DFT results

Within DFT (r2SCAN), the (001) surface of Zn3Si2O7 (P21) is found to have a surface energy of 0.97 J/m2.